DFT-PBEsol gives TaPt8 [I4/mmm] (+1.6% uniaxial strain along [100]) (remark: without LO-TO splitting) a highest zone-center phonon of 179 cm-1.